## Li4IrO4 (I4/m, tetragonal)
SevenNet-l3i5 (machine-learned potential) results
remark: not the ground state; without LO-TO splitting
highest phonon wavenumber at q = 0 (without LO–TO splitting): 679 1/cm

## MgZn4S4Te (I-4m2), on the lattice of MgCd4S4Te
r2SCAN results
remark: doubtful
harmonic average of the effective mass of holes over crystal directions: 0.581 m_e

## RuAg2Cu3 (P3m1)
PBEsol+DMFT results
long-time d-shell moment in the paramagnet (maximum over sites): 0.473 μB
instantaneous d-shell moment (maximum over sites): 1.600 μB
m*/m_band: 1.344

## CoIn4 (Im-3m, cubic)
HSE06 results
remark: without LO-TO splitting
highest phonon wavenumber at q = 0 (without LO–TO splitting): 222 1/cm

## BaAuRhP2 (I-4m2, tetragonal)
PBEsol results
remark: without LO-TO splitting
highest phonon wavenumber at q = 0 (without LO–TO splitting): 289 1/cm

## MgZnC (P4_222, tetragonal)
HSE06 results
mean atomic volume: 12.3 Å³ per atom

## MgZn7O8 (Cm), +0.8% biaxial strain in the (100) plane
PBEsol results
calculated minimum direct band gap: 0.948 eV

## Ba7Y3O2 (Cmmm, orthorhombic), on the lattice of Ba7In3O2
PBEsol results
elastic-constant Debye temperature TD: 178.8 K